| compound | case | theory | remark | √(C_33^D/ρ) [km s⁻¹] |
|---|---|---|---|---|
| wurtzite AlN with 33.3% Lu on the cation sublattice | (0001) film, -1% biaxial strain, one Al32Lu16N48 SQS | r2SCAN+rVV10 | not checked against measurements | 6.73 |
| wurtzite GaN with B on 4.17% of the cation sites | (0001) film at +3% biaxial strain, one quasi-random Ga46B2N48 cell | r2SCAN+rVV10 | not checked against measurements | 7.92 |
| wurtzite ZnO with Sc on 4.17% of the cation sites and compensating vacancies on 2.08% of the cation sites | stress-free, one quasi-random Zn45Sc2O48 cell | DFT-r2SCAN | not checked against measurements | 5.81 |
| wurtzite AlN co-doped with Zn (16.7% of cation sites) and V (8.33% of cation sites) | stress-free, Al36Zn8V4N48 SQS supercell, one configuration | DFT (LDA) | the gap is narrow, which makes responses unsure | 9.50 |
| wurtzite AlN with Nd on 25% of the cation sites | stress-free, one quasi-random Al36Nd12N48 cell | DFT (LDA) | - | 7.74 |
| wurtzite GaN with 8.33% Sc on the cation sublattice | (0001) film, +2% biaxial strain, one Ga44Sc4N48 SQS | DFT (LDA) | not checked against measurements | 7.53 |
| wurtzite AlN co-doped with Mg (16.7% of cation sites) and Si (16.7% of cation sites) | stress-free, Al32Mg8Si8N48 SQS supercell, one configuration | DFT-HSE06 | - | 10.72 |
| wurtzite Al0.67Sc0.33N with 33.3% Ga on the cation sublattice | stress-free, Sc16Al16Ga16N48 SQS supercell, one configuration | DFT-r2SCAN | - | 7.84 |
| wurtzite AlN with Zn on 4.17% of the cation sites and Ti on 4.17% of the cation sites | stress-free, one quasi-random Al44Zn2Ti2N48 cell | r2SCAN+rVV10 | - | 10.63 |
| wurtzite AlN with Mg on 16.7% of the cation sites and Si on 16.7% of the cation sites | (0001) film at +3% biaxial strain, one quasi-random Al32Mg8Si8N48 cell | DFT-PBEsol | not checked against measurements | 9.68 |
| wurtzite GaN co-doped with Mg (8.33% of cation sites) and Hf (8.33% of cation sites) | stress-free, Ga40Mg4Hf4N48 SQS supercell, one configuration | DFT (LDA) | not checked against measurements | 7.27 |
| Si-doped wurtzite AlN with Si on 6.25% of cation sites and charge-compensating vacancies on 2.08% of cation sites | (0001) film, -3% biaxial strain, one Al44Si3N48 SQS | r2SCAN+rVV10 | not checked against measurements | 11.78 |
| wurtzite AlN alloyed with Y at 8.33% of cation sites, where Y-containing and Y-free basal cation planes alternate | no applied stress or strain, modeled with an Al44Y4N48 cell | r2SCAN+rVV10 | - | 10.27 |
| wurtzite GaN with Be on 4.17% of the cation sites and Sn on 4.17% of the cation sites | stress-free, one quasi-random Ga44Be2Sn2N48 cell | DFT (LDA) | not checked against measurements | 8.07 |
| wurtzite GaN with Ca on 25% of the cation sites and Hf on 25% of the cation sites | stress-free, one quasi-random Ga24Ca12Hf12N48 cell | DFT (LDA) | not checked against measurements | 5.41 |
| wurtzite GaN with 16.7% Lu on the cation sublattice | (0001) film, +1% biaxial strain, one Ga40Lu8N48 SQS | DFT-PBEsol | not checked against measurements | 6.40 |
| Al-doped wurtzite Zn0.67Mg0.33O with Al on 12.5% of cation sites and charge-compensating vacancies on 6.25% of cation sites | stress-free, Zn23Mg16Al6O48 SQS supercell, one configuration | DFT-HSE06 | not checked against measurements | 6.72 |
| wurtzite Ga0.75Sc0.25N with compensating vacancies on 2.08% of the cation sites and compensating vacancies on 2.08% of the N sites | stress-free, one quasi-random Ga35Sc12N47 cell | DFT (LDA) | not checked against measurements | 7.12 |
| wurtzite AlN co-doped with Zn (25% of cation sites) and Ge (25% of cation sites) | stress-free, Al24Zn12Ge12N48 SQS supercell, one configuration | DFT-HSE06 | - | 9.05 |
| wurtzite GaN with 25% Er on the cation sublattice | stress-free, Ga36Er12N48 SQS supercell, one configuration | DFT (LDA) | not checked against measurements | 6.15 |
| wurtzite GaN co-doped with Zn (8.33% of cation sites) and Hf (8.33% of cation sites) | (0001) film, 0% biaxial strain, one Ga40Zn4Hf4N48 SQS | r2SCAN+rVV10 | not checked against measurements | 7.28 |
| wurtzite Al0.83Sc0.17N with 4.17% Gd on the cation sublattice | stress-free, Al38Sc8Gd2N48 SQS supercell, one configuration | DFT-r2SCAN | - | 9.27 |
| wurtzite Al0.75Sc0.25N with 2.08% Gd on the cation sublattice | stress-free, Al35Sc12GdN48 SQS supercell, one configuration | DFT-r2SCAN | - | 9.11 |
| wurtzite GaN co-doped with Ca (16.7% of cation sites) and Ti (16.7% of cation sites) | (0001) film, -2% biaxial strain, one Ga32Ca8Ti8N48 SQS | DFT-r2SCAN | not checked against measurements | 7.36 |